{"compound": "Sc₂Al", "space_group": "P6̄2c", "method": "r2SCAN", "net magnetic moment μ [Bohr magnetons per atom]": 0.34}
{"compound": "Lu3TaO7", "space_group": "C2221", "method": "r2SCAN", "net magnetic moment μ [Bohr magnetons per atom]": 0.00}
{"compound": "Li₂PtS₃", "space_group": "C2/m", "method": "r2SCAN+rVV10", "net magnetic moment μ [Bohr magnetons per atom]": 0.00}
{"compound": "KCaBi", "space_group": "P4/nmm", "method": "optB86b-vdW", "net magnetic moment μ [Bohr magnetons per atom]": 0.00}